DFT results

Calculations on the gas-phase dissociation SiCl(NMe2) → SiCl + NMe2 with B2GP-PLYP-D3(BJ)//ωB97X-D3(BJ) (remark: not checked against measurements) yield a bond dissociation energy at 0 K of 4.05 eV. With scalar-relativistic PBE0, we obtain for a single gas-phase pair of neutral He and Fe atoms (lowest state found, E(AB) − E(A) − E(B)) (remark: not checked against measurements) an interaction energy (1.2 Å apart) of 4.171 eV, an interaction energy (1.3 Å apart) of 2.981 eV, an interaction energy (1.4 Å apart) of 2.143 eV, an interaction energy (1.5 Å apart) of 1.572 eV, an interaction energy (1.6 Å apart) of 1.217 eV and an interaction energy (1.8 Å apart) of 0.803 eV. With r²SCAN, we obtain for the fcc Cu(111) / fcc Ir(111) interface (from bottom to top, interface supercell of 13:12 surface cells, strain no more than 1.7%, close-packed rows 16° off those of the crystal before) (remark: an idealized interface) a net Bader charge per area of the lower Cu of 2.1 e/nm² and a net Bader charge per area of the upper Ir of -2.1 e/nm². With r2SCAN-D4//ωB97X-D3(BJ), we obtain for the gas-phase dissociation WO2Et2 → W(O)Et2 + O (remark: not checked against measurements; a ground state's spin is unsure) a bond dissociation energy at 0 K of 7.91 eV. With r²SCAN, we obtain for a Zn atom (bonded to 3 O; to 4 O without the defect; 1.54 Å from the defect) at an O vacancy (charge 0; the missing O was bonded to 4 Zn; nearest metals Zn at 1.5 Å, Zn at 1.9 Å, Zn at 2.2 Å, Zn at 2.3 Å and Zn at 3.3 Å) in In-Zn-O in the amorphous phase (In:Zn at. ratio 1:3) (remark: such values missed their lab check; a learned potential made the glass; includes a lasting rearrangement of the glass) a quadrupole coupling C_Q of ⁶⁷Zn of 17.5 MHz and a field-gradient asymmetry η of 0.15. Calculations on methoxo(methyl)bis(methylcyclopentadienyl)hafnium adsorbed on a full inhibitor layer of aniline (bound by aniline + OH* → C6H6N* + H2O; 4.2 per nm²), less one molecule per cell, on a-HfO2 (6.7 OH/nm²) (surface cell area 1.19 nm²) with HSE06-D3(BJ)//r2SCAN+rVV10 (remark: not checked against measurements; one patch of a glass that a learned potential made) yield a molecular adsorption energy (negative if bound) of -0.99 eV. With DD-r2SCAN, we obtain for a Si vacancy in zircon-type hafnium silicate (net magnetization 2 μB (q = -2), 1 μB (q = -3)) (remark: one charge is never the lowest (negative U); the spin is unsure; such values missed their lab check) an emission width at 0 K (electron capture at charge -2) of 0.56 eV and an emission width at 0 K (hole capture at charge -3) of 0.55 eV. Calculations on the gas-phase dissociative electron attachment e⁻ + TaCl4(NHMe) → TaCl3(NHMe) + Cl⁻ with r2SCAN-D4//ωB97X-D3(BJ) (remark: not checked against measurements) yield a thermochemical threshold energy at 0 K of 0.41 eV. With RPBE ΔSCF on r2SCAN+rVV10 geometries, we obtain for a surface Ru atom (bonded to O and 9 Ru, and to Cl of the adsorbate; 1.1 Å below the adsorbate-free surface's top heavy atom; one of 4 alike) beside reacted SiCl4 (split into Cl2Si (on O and Ru) and 2 × Cl (on Ru)) on O-precovered Ru(0001) (0.25 ML, hcp sites, 2×2) (0.99 nm⁻² coverage) (remark: its lab check passed, but had no case like this; other products may be lower) a core-level Ru 3d5/2 binding energy (from the Fermi level, calibrated to one measured line) of 280.10 eV and a core-level Ru 3d5/2 binding-energy shift (relative to the substrate's own line) of 0.11 eV. Calculations on the etch step (*Si)2(*SiH)GeH + HCl(g) → (*Si)(*SiH)GeHCl + *SiH (HCl breaking the Ge-Si back bond) on Si0.5Ge0.5(100)-(2×1) with one H per dimer atom (site with one Ge atom initially bonded to one H (1.54 Å) and three Si (2.40, 2.41, 2.44 Å), 1.22 nm² surface cell) with r2SCAN+rVV10 (remark: one random arrangement of the alloy; other bonds change too) yield a zero-point correction to the activation barrier (from the adsorbed state) of -0.02 eV, a zero-point correction to the transition-state energy (relative to the separated reactants) of 0.01 eV and a zero-point correction to the reaction energy (from the separated reactants to the product) of 0.01 eV. With transition-state theory on r2SCAN-D4//PBE0-D3(BJ), we obtain for the gas-phase reaction SiH3(NSi2H6) + H2O → SiH2(NSi2H6)(OH) + H2 (NSi2H6: disilylamido) (remark: not checked against measurements; the barrier from the reactants' complex may be much higher) a log10 of the rate per molecule in s⁻¹ under 100 Pa of the co-reactant (200 °C) of -10.6, a log10 of the rate per molecule in s⁻¹ under 100 Pa of the co-reactant (300 °C) of -8.4 and a log10 of the rate per molecule in s⁻¹ under 100 Pa of the co-reactant (400 °C) of -6.8. With harmonic transition-state theory on RPBE//rev-vdW-DF2, we obtain for the Rh(111) surface reaction *Rh(acac)3 → *Rh(acac)2 + *acac (acac: acetylacetonate) (remark: only an estimate, as no saddle converged; the reactant is unbound in this method, so this means little) a log10 of the forward rate constant in s⁻¹ (200 °C) of 4.8, a log10 of the forward rate constant in s⁻¹ (300 °C) of 6.4 and a log10 of the forward rate constant in s⁻¹ (400 °C) of 7.4. With r²SCAN, we obtain for Li-Ta co-doped wurtzite AlN with 12.5% Li and 12.5% Ta on the cation sites (fully relaxed Al36Li6Ta6N48 supercell, one special quasi-random structure) (remark: the gap is narrow, which makes responses unsure) a static permittivity perpendicular to c (at fixed strain) of 10.57 and a static permittivity along c (at fixed strain) of 18.83. Calculations on the reaction Zn (adatom) + In (top layer) → Zn (top layer) + In (adatom) (an adatom's exchange into the top layer) on clean (110) surface of InP (1.47 nm² supercell) with rev-vdW-DF2//r2SCAN+rVV10 (remark: not checked against measurements) yield a reaction energy of -0.42 eV. Calculations on one W atom on a free-standing trigonal-prismatic (1H) MoS2 monolayer missing one S atom from its upper face with HSE06+rVV10 on r2SCAN+rVV10 geometries (remark: not checked against measurements; from below, a trap on the path costs more to leave; assumes that the spin changes freely) yield a barrier to pass through the sheet from where it lands (from above) of 2.84 eV and a barrier to pass through the sheet from where it lands (from below) of 2.11 eV. With HISS, we obtain for one N atom replacing one O atom in amorphous In-Ga oxide (In:Ga atomic ratio 1:2) (at an O site originally bonded to Ga at 1.79 Å, Ga at 1.83 Å) (remark: a learned potential made the glass; not checked against measurements, and a related check on crystals missed; one site in one model) a reaction energy of filling the O vacancy (negative if favourable) (from ½N2, charge 0 when empty and -1 when filled, Fermi level at the conduction band minimum) of 0.15 eV and a reaction energy of filling the O vacancy (negative if favourable) (from ½N2, charge +2 when empty and -1 when filled, Fermi level at the conduction band minimum) of -3.13 eV. Calculations on interstitial Ir in silicon (charge 0, spin 1/2, about Cs symmetry, nucleus: Si with 4 Si at 2.35 to 2.36 Å, 8.12 Å from the atom with the most spin, mean of 2 alike) with DD-PBE0 on HSE06 geometries (remark: the isotropic part lacks core polarization) yield an isotropic ²⁹Si hyperfine coupling a of -12.6 MHz and an axial ²⁹Si hyperfine coupling b (A∥ = a + 2b) of -1.46 MHz. With DD-RSH-CAM, we obtain for Si on Sc's site in ScAl7N8 (Cm) (an ordered alloy) a distance from the Si atom to its nearest neighbour, N (charge +1) of 1.77 Å, a displacement of the Si atom from the lattice site (charge +1) of 0.05 Å, a distance from the Si atom to its nearest neighbour, N (charge 0) of 1.76 Å and a displacement of the Si atom from the lattice site (charge 0) of 0.05 Å. With r²SCAN, we obtain for an In atom (neighbours O at 2.16, 2.18, 2.19 and 2.33 Å; H at 1.73 Å; nearest metal In at 3.16 Å; 1.73 Å from the defect) at interstitial H (charge -1; as H on metal; nearest metals In at 1.7 Å, Ga at 3.1 Å, Ga at 3.5 Å, Zn at 3.7 Å and Ga at 3.7 Å) in amorphous InGaZnO4 of low density (5.24 g/cm³) (remark: not checked against measurements; a learned potential made the glass; usually not the lowest form at this charge; without the cell's charged background, about 0.2 eV higher per unit of positive charge; with the core hole its sign may differ) an initial-state In 1s binding-energy shift (relative to its element's mean in the defect-free film) of 0.48 eV and an initial-state In 1s binding-energy shift (relative to the same atom without the defect) of -0.64 eV. With r2SCAN+rVV10, we obtain for monoclinic (P21/c) HfO2 with Al on 12.5% of the cation sites and compensating vacancies on 3.12% of the O sites, with the dopants filling adjacent cation planes in turn, normal to the polar phase's a axis (fully relaxed Hf28Al4O62 supercell) a mean Born effective charge of Al of 3.31 e, a mean Born effective charge of Hf of 5.04 e and a mean Born effective charge of O of -2.49 e. With HSE06 on r2SCAN+rVV10 geometries, we obtain for polar orthorhombic (Pca21) Hf0.5Zr0.5O2 with Gd on 6.25% of the cation sites, Si on 3.12% of the cation sites and compensating vacancies on 1.56% of the O sites (stress-free, one quasi-random Zr15Hf14Gd2SiO63 cell, uniform polarization reversal through the tetragonal structure) (remark: not checked against measurements) a switching barrier of 44.5 meV per formula unit. With ωB97X-D3(BJ), we obtain for gaseous Ru(OSi(CH3)(OSiH3)2)Cp(CO)2 a dipole moment of 4.64 D. Calculations on dissociation of adsorbed CH3CHCH into CH2CHCH* and H* on Al-terminated RuAl(100) with r2SCAN+rVV10//rev-vdW-DF2 (remark: not checked against measurements) yield a reaction energy (each species adsorbed separately) of 0.31 eV. Calculations on the gas-phase reaction SnMe3(dmae) → SnMe3 + dmae (dmae: 2-dimethylaminoethoxo) with CCSD(T)//PBE0-D3(BJ) (remark: not checked against measurements) yield a bond dissociation enthalpy at 298 K of 367.4 kJ/mol. Calculations on MoO(N(CH3)2)* decomposition to MoO* and N(CH3)2* over Mo(110) with harmonic transition-state theory on rev-vdW-DF2 (remark: this method missed its lab check on barriers; no saddle, as the path falls straight to the products) yield a log10 of the forward rate constant in s⁻¹ (200 °C) of 7.4, a log10 of the forward rate constant in s⁻¹ (300 °C) of 8.3, a log10 of the forward rate constant in s⁻¹ (400 °C) of 8.9 and a log10 of the backward rate constant in s⁻¹ (300 °C, per site at unit coverages) of 11.1. Calculations on a single gas-phase pair of neutral Cr and Ru atoms (lowest state found, E(AB) − E(A) − E(B)) with scalar-relativistic ωB97M-V (remark: not checked against measurements) yield an interaction energy (2 Å apart) of -1.078 eV. With r²SCAN, we obtain for substitutional Hf on the Ti site in B1 titanium carbide (remark: not checked against measurements) an isotropic principal value of the elastic dipole (positive if it expands the crystal) of 8.4 eV. Calculations on interstitial O in the stack W(110)/amorphous Al2O3/W(110), with 6.2 additional O/nm² (d = 1.4 Å from the electrode's outermost plane, interface 1, 8.8×10¹³ cm^-2) with r²SCAN (remark: one site in one model; not checked against measurements) yield a formation energy at the electrode's Fermi level (against O2 molecules) of -4.41 eV. Calculations on Ti(cyclo[CCHCHCHCH])(CH3)2Cp adsorbed on Si-terminated C54-TiSi2(111) with r2SCAN+rVV10//rev-vdW-DF2 (remark: the same calculation in rev-vdW-DF2 missed its lab check) yield a formation energy (against Ti(s), CH4(g) and H2(g)) of 12.04 eV. With r2SCAN+rVV10, we obtain for a regular In-O bond near the interface of amorphous SiO2 on amorphous InGaZnO4 (1.8 Å into the amorphous InGaZnO4 from interface 1, total charge 0, reaction: among the atoms of In-O + HF, a step that breaks In-O, In-O, Zn-O, Zn-F, Zn-O and O-H and forms In-O, In-F, Zn-O, Zn-O and O-H) (remark: one path at one site in one model; may include a change elsewhere in the stack; not checked against measurements) an energy of the initial state relative to the neutral site alone and HF in the gas of -0.51 eV and an energy of the final state relative to the neutral site alone and HF in the gas of -0.55 eV. With scalar-relativistic LDA, we obtain for an isolated pair of neutral Ne and Ba atoms (lowest electronic state found, relative to the separate atoms) (remark: not checked against measurements) an interaction energy (3.25 Å apart) of 0.002 eV and an interaction energy (3.5 Å apart) of -0.013 eV. With r²SCAN, we obtain for an In atom (bonded to 5 O; 3.20 Å from the defect) at interstitial H (charge +1; as a hydroxyl; nearest metals In at 2.6 Å, In at 2.6 Å, In at 2.9 Å, In at 3.2 Å and Ga at 3.4 Å) in In-Ga-O in the amorphous phase (In:Ga at. ratio 2:1) (remark: not checked against measurements; a learned potential made the glass; without the cell's charged background, about 0.2 eV higher per unit of positive charge; with the core hole its sign may differ) an initial-state In 1s binding-energy shift (relative to its element's mean in the defect-free film) of -0.30 eV and an initial-state In 1s binding-energy shift (relative to the same atom without the defect) of 0.02 eV.